First-principles data

A Zn atom (neighbours O at 1.99, 2.04 and 2.06 Å; H at 1.71 Å; nearest metal Ga at 3.13 Å; 1.71 Å from the defect) at an O vacancy holding one H (charge 0; as H on metal; the missing O was bonded to 4 Zn; nearest metals Zn at 2.0 Å, Zn at 2.0 Å, Zn at 2.0 Å, Zn at 2.2 Å and Zn at 3.2 Å) in amorphous In-Ga-Zn oxide (In:Ga:Zn = 1:3:6) was studied in HSE06 on r2SCAN geometries (remark: a learned potential made the glass; it may ionize in a larger cell; this form is never the stable one in HSE06), where its net s spin on the atom (in its PAW sphere) equals -0.004 electrons, its net p spin on the atom (in its PAW sphere) equals 0.002 electrons and its net d spin on the atom (in its PAW sphere) equals 0.007 electrons.

Within r2SCAN, a Zn atom (neighbours O at 1.89, 2.08, 2.10 and 2.13 Å; nearest metal Zn at 3.02 Å; 4.87 Å from the defect) at an O vacancy (charge +1; the missing O was bonded to 2 In and 1 Zn; nearest metals In at 2.0 Å, In at 2.5 Å, Zn at 2.7 Å, Ga at 3.3 Å and In at 3.6 Å) in low-density a-InGaZnO4 (ρ = 4.75 g/cm³) (remark: a learned potential made the glass; this form is never the stable one in HSE06) is found to have a net s spin on the atom (in its PAW sphere) of 0.003 electrons, a net p spin on the atom (in its PAW sphere) of 0.002 electrons and a net d spin on the atom (in its PAW sphere) of 0.001 electrons.

Within HSE06 on r2SCAN geometries, an In atom (neighbours O at 2.05, 2.11, 2.24 and 2.26 Å; nearest metal Ga at 2.93 Å; 1.87 Å from the defect) with the most spin in its sphere at an O vacancy (charge +1; the missing O was bonded to 3 In and 1 Ga; nearest metals In at 1.9 Å, In at 2.1 Å, Ga at 2.4 Å, In at 2.6 Å and In at 3.8 Å) in amorphous In-Ga oxide (In:Ga = 1:1) (remark: a learned potential made the glass; this form is never the stable one in HSE06) is found to have a net s spin on the atom (in its PAW sphere) of 0.118 electrons, a net p spin on the atom (in its PAW sphere) of 0.088 electrons and a net d spin on the atom (in its PAW sphere) of 0.005 electrons.

A Zn atom (neighbours O at 1.93, 1.95 and 1.95 Å; nearest metal Zn at 2.85 Å; 1.87 Å from the defect) at an O vacancy (charge +1; the missing O was bonded to 4 Zn; nearest metals Zn at 1.9 Å, Zn at 1.9 Å, Zn at 2.7 Å, Zn at 2.7 Å and Zn at 3.4 Å) in amorphous 1:1:4 indium-gallium-zinc oxide was studied in LAK on r2SCAN geometries (remark: a learned potential made the glass; it may ionize in a larger cell; this form is never the stable one in HSE06), where its net s spin on the atom (in its PAW sphere) equals 0.022 electrons, its net p spin on the atom (in its PAW sphere) equals 0.032 electrons and its net d spin on the atom (in its PAW sphere) equals 0.017 electrons.

An In atom (neighbours O at 2.11, 2.11, 2.19, 2.21, 2.23 and 2.59 Å; nearest metal Zn at 2.94 Å; 4.19 Å from the defect) at an O vacancy (charge +1; the missing O was bonded to 2 In and 1 Ga; nearest metals In at 1.7 Å, In at 2.1 Å, Ga at 2.1 Å, Ga at 3.2 Å and Zn at 3.4 Å) in amorphous 2:1:2 indium-gallium-zinc oxide was studied in HSE06 on r2SCAN geometries (remark: a learned potential made the glass; it may ionize in a larger cell; this form is never the stable one in HSE06), where its net s spin on the atom (in its PAW sphere) equals 0.001 electrons, its net p spin on the atom (in its PAW sphere) equals 0.000 electrons and its net d spin on the atom (in its PAW sphere) equals 0.000 electrons.

A Zn atom (neighbours O at 1.99, 2.05, 2.06 and 2.08 Å; H at 1.60 Å; nearest metal Ga at 2.79 Å; 1.6 Å from the defect) at interstitial H (charge 0; as H on metal; nearest metals Zn at 1.6 Å, Ga at 2.6 Å, Zn at 3.2 Å, Ga at 3.4 Å and In at 3.4 Å) in amorphous 1:2:1 indium-gallium-zinc oxide was studied in LAK on r2SCAN geometries (remark: a learned potential made the glass; the structure isn't a minimum in HSE06; this form is never the stable one in HSE06), where its net s spin on the atom (in its PAW sphere) equals -0.009 electrons, its net p spin on the atom (in its PAW sphere) equals 0.022 electrons and its net d spin on the atom (in its PAW sphere) equals 0.111 electrons.

An In atom (neighbours O at 2.05, 2.09, 2.16, 2.32 and 2.39 Å; nearest metal Zn at 2.77 Å; 2.05 Å from the defect) at an O vacancy (charge +1; the missing O was bonded to 3 In and 1 Zn; nearest metals Zn at 1.9 Å, In at 2.1 Å, In at 2.6 Å, In at 2.6 Å and In at 3.2 Å) in amorphous 2:1:3 indium-gallium-zinc oxide was studied in LAK on r2SCAN geometries (remark: a learned potential made the glass; it may ionize in a larger cell; this form is never the stable one in HSE06), where its net s spin on the atom (in its PAW sphere) equals 0.043 electrons, its net p spin on the atom (in its PAW sphere) equals 0.072 electrons and its net d spin on the atom (in its PAW sphere) equals 0.014 electrons.

Within HSE06 on r2SCAN geometries, a Ga atom (neighbours O at 1.77, 1.79 and 1.82 Å; nearest metal Ga at 3.04 Å; 2.17 Å from the defect) at an O vacancy (charge +1; the missing O was bonded to 2 Ga and 1 Zn; nearest metals Ga at 1.9 Å, Zn at 2.0 Å, Ga at 2.2 Å, Ga at 3.7 Å and Zn at 3.9 Å) in amorphous 1:3:2 indium-gallium-zinc oxide (remark: a learned potential made the glass; this form is never the stable one in HSE06) is found to have a net s spin on the atom (in its PAW sphere) of 0.005 electrons, a net p spin on the atom (in its PAW sphere) of 0.015 electrons and a net d spin on the atom (in its PAW sphere) of 0.008 electrons.

Within LAK on r2SCAN geometries, a Zn atom (neighbours O at 1.96, 2.08 and 2.08 Å; nearest metal Zn at 2.75 Å; 1.72 Å from the defect) with the most spin in its sphere at an O vacancy (charge +1; the missing O was bonded to 1 Ga and 2 Zn; nearest metals Zn at 1.7 Å, Ga at 1.9 Å, Zn at 2.5 Å, Zn at 3.4 Å and Zn at 3.4 Å) in amorphous Ga-Zn oxide (Ga:Zn = 1:2) (remark: a learned potential made the glass; this form is never the stable one in HSE06) is found to have a net s spin on the atom (in its PAW sphere) of 0.077 electrons, a net p spin on the atom (in its PAW sphere) of 0.059 electrons and a net d spin on the atom (in its PAW sphere) of -0.006 electrons.

An In atom (neighbours O at 2.10, 2.10, 2.11, 2.14 and 2.16 Å; nearest metal Zn at 2.94 Å; 4.99 Å from the defect) at an O vacancy (charge +1; the missing O was bonded to 2 In and 2 Zn; nearest metals In at 2.0 Å, Zn at 2.1 Å, In at 2.5 Å, Zn at 2.6 Å and Zn at 3.4 Å) in a-In-Zn-O (cation ratio In:Zn = 1:5) was studied in r2SCAN (remark: a learned potential made the glass; it may ionize in a larger cell; this form is never the stable one in HSE06), where its net s spin on the atom (in its PAW sphere) equals 0.005 electrons, its net p spin on the atom (in its PAW sphere) equals 0.003 electrons and its net d spin on the atom (in its PAW sphere) equals 0.001 electrons.

A Ga atom (neighbours O at 1.83, 1.84, 1.85 and 1.87 Å; nearest metal Ga at 3.06 Å; 4.98 Å from the defect) at an O vacancy holding one H (charge 0; as H on metal; the missing O was bonded to 2 Ga and 1 Zn; nearest metals Zn at 1.8 Å, Ga at 1.9 Å, Ga at 2.1 Å, Zn at 3.4 Å and Ga at 3.5 Å) in a-Ga-Zn-O (cation ratio Ga:Zn = 1:1) was studied in LAK on r2SCAN geometries (remark: a learned potential made the glass; this form is never the stable one in HSE06), where its net s spin on the atom (in its PAW sphere) equals 0.003 electrons, its net p spin on the atom (in its PAW sphere) equals 0.003 electrons and its net d spin on the atom (in its PAW sphere) equals 0.001 electrons.

Within r2SCAN, an O atom (neighbours In at 2.06 Å (which has 4 O), In at 2.15 Å (4 O), In at 2.24 Å (6 O); 3.65 Å from the defect) at an O vacancy holding one H (charge 0; as H on metal; the missing O was bonded to 1 In, 2 Ga and 1 Zn; nearest metals In at 1.8 Å, Ga at 2.0 Å, Zn at 2.2 Å, Ga at 2.5 Å and Ga at 3.5 Å) in amorphous 3:2:1 indium-gallium-zinc oxide (remark: a learned potential made the glass; it may ionize in a larger cell; this form is never the stable one in HSE06) is found to have a net s spin on the atom (in its PAW sphere) of 0.005 electrons and a net p spin on the atom (in its PAW sphere) of 0.052 electrons.

Within HSE06 on r2SCAN geometries, an H atom (neighbours Ga at 1.57 Å (which has 4 O); nearest O at 2.47 and 2.63 Å) at an O vacancy holding one H (charge 0; as H on metal; the missing O was bonded to 2 Ga; nearest metals Ga at 1.8 Å, Ga at 2.5 Å, Zn at 2.7 Å, Ga at 2.8 Å and Zn at 3.0 Å) in amorphous 1:4:1 indium-gallium-zinc oxide (remark: a learned potential made the glass; this form is never the stable one in HSE06) is found to have a net s spin on the atom (in its PAW sphere) of 0.002 electrons.

An O atom (neighbours Zn at 1.91 Å (which has 4 O), Zn at 1.93 Å (4 O), In at 2.03 Å (4 O); 2.35 Å from the defect) at interstitial H (charge 0; as H on metal; nearest metals Zn at 1.8 Å, Zn at 1.8 Å, In at 3.0 Å, In at 3.1 Å and Zn at 3.2 Å) in a-In-Zn-O (cation ratio In:Zn = 1:2) was studied in r2SCAN (remark: a learned potential made the glass; the structure isn't a minimum in HSE06; this form is never the stable one in HSE06), where its net s spin on the atom (in its PAW sphere) equals 0.006 electrons and its net p spin on the atom (in its PAW sphere) equals 0.097 electrons.

A Ga atom (neighbours O at 1.88, 1.91, 1.96 and 2.04 Å; H at 1.71 Å; nearest metal Ga at 2.89 Å; 1.71 Å from the defect) at an O vacancy holding one H (charge 0; as H on metal; the missing O was bonded to 3 Ga; nearest metals Ga at 1.7 Å, Ga at 1.9 Å, Ga at 2.1 Å, Ga at 3.4 Å and Ga at 3.5 Å) in a-Ga-Zn-O (cation ratio Ga:Zn = 5:1) was studied in LAK on r2SCAN geometries (remark: a learned potential made the glass; it may ionize in a larger cell; this form is never the stable one in HSE06), where its net s spin on the atom (in its PAW sphere) equals 0.038 electrons, its net p spin on the atom (in its PAW sphere) equals 0.047 electrons and its net d spin on the atom (in its PAW sphere) equals 0.010 electrons.

An O atom (neighbours Ga at 1.89 Å (which has 4 O), Ga at 1.90 Å (5 O), In at 2.11 Å (5 O); 2.44 Å from the defect) at interstitial H (charge 0; as H on metal; nearest metals Ga at 2.1 Å, Ga at 2.5 Å, In at 2.5 Å, Ga at 2.6 Å and Ga at 3.1 Å) in a-In-Ga-O (cation ratio In:Ga = 1:2) was studied in LAK on r2SCAN geometries (remark: a learned potential made the glass; this form is never the stable one in HSE06), where its net s spin on the atom (in its PAW sphere) equals 0.003 electrons and its net p spin on the atom (in its PAW sphere) equals 0.062 electrons.

Within HSE06 on r2SCAN geometries, an In atom (neighbours O at 1.95, 2.03, 2.04 and 2.07 Å; nearest metal In at 3.12 Å; 4.68 Å from the defect) at an O vacancy (charge +1; the missing O was bonded to 2 In and 1 Ga; nearest metals Ga at 1.9 Å, In at 2.0 Å, In at 2.7 Å, In at 3.3 Å and In at 3.5 Å) in a-In-Ga-O (cation ratio In:Ga = 2:1) (remark: a learned potential made the glass; it may ionize in a larger cell; this form is never the stable one in HSE06) is found to have a net s spin on the atom (in its PAW sphere) of 0.002 electrons, a net p spin on the atom (in its PAW sphere) of 0.001 electrons and a net d spin on the atom (in its PAW sphere) of 0.000 electrons.

An In atom (neighbours O at 2.06, 2.08, 2.18, 2.20 and 2.37 Å; nearest metal Zn at 3.25 Å; 4.43 Å from the defect) at an O vacancy (charge +1; the missing O was bonded to 2 In and 2 Ga; nearest metals Ga at 1.8 Å, Ga at 2.1 Å, In at 2.2 Å, In at 2.5 Å and Zn at 3.3 Å) in amorphous In-Ga-Zn oxide (In:Ga:Zn = 2:3:1) was studied in LAK on r2SCAN geometries (remark: a learned potential made the glass; this form is never the stable one in HSE06), where its net s spin on the atom (in its PAW sphere) equals 0.004 electrons, its net p spin on the atom (in its PAW sphere) equals 0.002 electrons and its net d spin on the atom (in its PAW sphere) equals 0.001 electrons.

Within r2SCAN, a Zn atom (neighbours O at 1.93, 1.94, 1.96 and 2.03 Å; nearest metal Zn at 2.91 Å; 4.52 Å from the defect) at interstitial H (charge 0; as H on metal; nearest metals Zn at 1.7 Å, In at 2.3 Å, In at 2.5 Å, In at 3.1 Å and Zn at 3.2 Å) in amorphous 5:1:6 indium-gallium-zinc oxide (remark: a learned potential made the glass; the structure isn't a minimum in HSE06; this form is never the stable one in HSE06) is found to have a net s spin on the atom (in its PAW sphere) of -0.001 electrons, a net p spin on the atom (in its PAW sphere) of 0.001 electrons and a net d spin on the atom (in its PAW sphere) of 0.007 electrons.

A Ga atom (neighbours O at 1.82, 1.89 and 1.92 Å; nearest metal Ga at 3.02 Å; 1.72 Å from the defect) with the most spin in its sphere at an O vacancy (charge +1; the missing O was bonded to 3 Ga; nearest metals Ga at 1.7 Å, Ga at 2.0 Å, Ga at 2.3 Å, Ga at 3.1 Å and Ga at 3.2 Å) in Ga2O3 (amorphous) was studied in LAK on r2SCAN geometries (remark: a learned potential made the glass; this form is never the stable one in HSE06), where its net s spin on the atom (in its PAW sphere) equals 0.164 electrons, its net p spin on the atom (in its PAW sphere) equals 0.125 electrons and its net d spin on the atom (in its PAW sphere) equals -0.002 electrons.

An O atom (neighbours Ga at 1.88 Å (which has 4 O), Ga at 1.89 Å (4 O), Ga at 1.90 Å (3 O); 3.1 Å from the defect) at an O vacancy (charge +1; the missing O was bonded to 2 In, 1 Ga and 1 Zn; nearest metals Ga at 1.8 Å, In at 2.2 Å, In at 2.6 Å, Zn at 2.7 Å and Ga at 3.7 Å) in amorphous In-Ga-Zn oxide (In:Ga:Zn = 3:1:2) was studied in HSE06 on r2SCAN geometries (remark: a learned potential made the glass; it may ionize in a larger cell; this form is never the stable one in HSE06), where its net s spin on the atom (in its PAW sphere) equals 0.008 electrons and its net p spin on the atom (in its PAW sphere) equals 0.046 electrons.

Within HSE06 on r2SCAN geometries, a Zn atom (neighbours O at 1.94, 1.96 and 1.97 Å; nearest metal Zn at 2.69 Å; 2.0 Å from the defect) at an O vacancy (charge +1; the missing O was bonded to 4 Zn; nearest metals Zn at 1.7 Å, Zn at 2.0 Å, Zn at 2.4 Å, Zn at 2.5 Å and Zn at 3.4 Å) in amorphous In-Zn oxide (In:Zn = 1:3) (remark: a learned potential made the glass; this form is never the stable one in HSE06) is found to have a net s spin on the atom (in its PAW sphere) of 0.041 electrons, a net p spin on the atom (in its PAW sphere) of 0.046 electrons and a net d spin on the atom (in its PAW sphere) of 0.008 electrons.

Within LAK on r2SCAN geometries, a Zn atom (neighbours O at 1.90, 1.93 and 1.98 Å; nearest metal Ga at 3.08 Å; 2.06 Å from the defect) at an O vacancy (charge +1; the missing O was bonded to 1 Ga and 3 Zn; nearest metals Ga at 1.6 Å, Zn at 2.0 Å, Zn at 2.1 Å, Zn at 2.3 Å and Zn at 3.3 Å) in amorphous 1:1:2 indium-gallium-zinc oxide (remark: a learned potential made the glass; this form is never the stable one in HSE06) is found to have a net s spin on the atom (in its PAW sphere) of 0.004 electrons, a net p spin on the atom (in its PAW sphere) of 0.015 electrons and a net d spin on the atom (in its PAW sphere) of 0.012 electrons.

An O atom (neighbours Ga at 1.81 Å (which has 3 O), In at 2.09 Å (6 O), In at 2.20 Å (6 O); 3.06 Å from the defect) at an O vacancy (charge +1; the missing O was bonded to 1 In and 2 Ga; nearest metals Ga at 1.6 Å, Ga at 1.7 Å, In at 2.6 Å, Ga at 3.3 Å and In at 3.7 Å) in a-In-Ga-O (cation ratio In:Ga = 1:5) was studied in HSE06 on r2SCAN geometries (remark: a learned potential made the glass; this form is never the stable one in HSE06), where its net s spin on the atom (in its PAW sphere) equals 0.003 electrons and its net p spin on the atom (in its PAW sphere) equals 0.043 electrons.

A Zn atom (neighbours O at 1.89, 1.91 and 1.92 Å; H at 1.83 Å; nearest metal Zn at 2.69 Å; 1.83 Å from the defect) at interstitial H (charge 0; as H on metal; nearest metals Zn at 1.8 Å, Zn at 1.8 Å, Zn at 2.6 Å, Zn at 2.7 Å and Zn at 3.1 Å) in amorphous Ga-Zn oxide (Ga:Zn = 1:5) was studied in r2SCAN (remark: a learned potential made the glass; the structure isn't a minimum in HSE06; this form is never the stable one in HSE06), where its net s spin on the atom (in its PAW sphere) equals -0.007 electrons, its net p spin on the atom (in its PAW sphere) equals 0.009 electrons and its net d spin on the atom (in its PAW sphere) equals 0.040 electrons.

Within r2SCAN, an In atom (neighbours O at 2.02, 2.14, 2.16, 2.20 and 2.24 Å; nearest metal Zn at 2.99 Å; 2.41 Å from the defect) at an O vacancy (charge +1; the missing O was bonded to 4 In; nearest metals In at 2.2 Å, In at 2.3 Å, In at 2.4 Å, In at 2.5 Å and In at 3.2 Å) in amorphous In-Ga-Zn oxide (In:Ga:Zn = 4:2:3) (remark: a learned potential made the glass; it may ionize in a larger cell; this form is never the stable one in HSE06) is found to have a net s spin on the atom (in its PAW sphere) of 0.018 electrons, a net p spin on the atom (in its PAW sphere) of 0.011 electrons and a net d spin on the atom (in its PAW sphere) of 0.003 electrons.

An In atom (neighbours O at 2.07, 2.11, 2.12 and 2.27 Å; nearest metal In at 3.04 Å; 2.11 Å from the defect) at an O vacancy (charge +1; the missing O was bonded to 3 In; nearest metals In at 2.0 Å, In at 2.1 Å, In at 2.5 Å, In at 3.4 Å and In at 3.7 Å) in In2O3 (amorphous) was studied in HSE06 on r2SCAN geometries (remark: a learned potential made the glass; this form is never the stable one in HSE06), where its net s spin on the atom (in its PAW sphere) equals 0.043 electrons, its net p spin on the atom (in its PAW sphere) equals 0.052 electrons and its net d spin on the atom (in its PAW sphere) equals 0.011 electrons.

An In atom (neighbours O at 2.10, 2.11, 2.12, 2.13 and 2.16 Å; H at 2.09 Å; nearest metal Zn at 3.10 Å; 2.09 Å from the defect) at interstitial H (charge 0; as H on metal; nearest metals Zn at 1.7 Å, In at 2.1 Å, Zn at 2.4 Å, Zn at 2.9 Å and In at 3.0 Å) in a-In-Zn-O (cation ratio In:Zn = 1:1) was studied in r2SCAN (remark: a learned potential made the glass; the structure isn't a minimum in HSE06; this form is never the stable one in HSE06), where its net s spin on the atom (in its PAW sphere) equals -0.007 electrons, its net p spin on the atom (in its PAW sphere) equals 0.000 electrons and its net d spin on the atom (in its PAW sphere) equals 0.015 electrons.

A Ga atom (neighbours O at 1.79, 1.86, 1.93 and 1.96 Å; nearest metal Ga at 3.11 Å; 3.97 Å from the defect) at an O vacancy holding one H (charge 0; as H on metal; the missing O was bonded to 2 Ga and 2 Zn; nearest metals Zn at 1.7 Å, Ga at 2.1 Å, Zn at 2.4 Å, Ga at 2.5 Å and Ga at 3.5 Å) in a-Ga-Zn-O (cation ratio Ga:Zn = 2:1) was studied in HSE06 on r2SCAN geometries (remark: a learned potential made the glass; this form is never the stable one in HSE06), where its net s spin on the atom (in its PAW sphere) equals 0.005 electrons, its net p spin on the atom (in its PAW sphere) equals 0.004 electrons and its net d spin on the atom (in its PAW sphere) equals 0.001 electrons.

A Zn atom (neighbours O at 1.97, 2.02, 2.07 and 2.08 Å; H at 1.70 Å; nearest metal Zn at 2.76 Å; 1.7 Å from the defect) at an O vacancy holding two H (charge +1; as two H on metals; the missing O was bonded to 3 In; nearest metals In at 2.1 Å, In at 2.1 Å, In at 2.2 Å, Zn at 3.3 Å and Zn at 3.4 Å) in amorphous In-Zn oxide (In:Zn = 5:1) was studied in LAK on r2SCAN geometries (remark: a learned potential made the glass; the structure isn't a minimum in HSE06; this form is never the stable one in HSE06), where its net s spin on the atom (in its PAW sphere) equals -0.013 electrons, its net p spin on the atom (in its PAW sphere) equals 0.000 electrons and its net d spin on the atom (in its PAW sphere) equals 0.084 electrons.